Calculated properties

crystal  case  method  remark  Si 2p CLS vs. the average BE inside defect-free Si [eV]
(001)Si/SiO2 structure  Si atom (bonded to 3 Si at 2.34 to 2.39 Å and 1 P at 2.35 Å; bonded to the added P; 2.4 Å into the Si from the interface) at P on Si's site with added H (charge +2; 2.7 Å into the Si from the interface) in a stack  HSE06 ΔSCF  atoms' shifts narrowly missed their lab check; one small model of the interface; the frozen core made Si's shifts 12% too large in test molecules  1.30